Compound  Symmetry  System  Theory  C44 [GPa]  Poisson's ratio from the Hill-averaged bulk and shear moduli  vL (polycrystal) [km/s]  Transverse acoustic velocity vT in polycrystalline form [km/s]  θD from elastic constants [K]
RbKNaAs  P6_3mc  at the lattice parameters of RbKNaSb  SOGGA  6.99  0.236  2.482  1.458  142.7
Ca2ZnO3  P-3m1  -  SevenNet-l3i5 (machine-learned potential)  42.88  0.389  6.043  2.575  371.4